Simulation summary

When the gas-phase reaction Y(tBu)Cl2 → YCl2 + tBu is calculated with PBE0-D3(BJ), the d$_{reactant}$(Y-C), leaving ligand is 2.288 Å, the sum of Wiberg-Mayer bond orders to the leaving ligand is 0.73, the relaxed bond stiffness (inverse compliance) of the bond being cleaved is 168 N/m, the QTAIM charge of the leaving ligand in the reactant is -0.55 e and the electronic dissociation energy to unrelaxed fragments is 272 kJ mol⁻¹.